1. Y$_2$FeNiAl$_4$ (Amm2, orthorhombic): r²SCAN magnetic moment per atom 0.00 μ_B/atom
2. Y$_2$MnPt$_4$Ga$_3$ (P$\bar{4}$m2, tetragonal): r²SCAN magnetic moment per atom 0.00 μ_B/atom